Computed values

RuCl2(CO)2 adsorbed on Al-terminated RuAl(100) / rev-vdW-DF2 / shortest bond from adsorbate Ru to surface Al: 2.44 Å / shortest bond from adsorbate Ru to surface Ru: 3.08 Å / shortest bond from adsorbate C to surface Ru: 2.12 Å / shortest bond from adsorbate C to surface Al: 2.17 Å / shortest bond from adsorbate O to surface Al: 2.04 Å / shortest bond from adsorbate Cl to surface Al: 2.26 Å